Computed values

At the DFT-r2SCAN level, MnNi2RhN (P4/mmm) shows a magnetic moment of 0.1 μB/atom.
At the DFT-r2SCAN level, Fe1 Ru6 Ta5 (Immm) shows a magnetic moment of 0.0 μB/atom.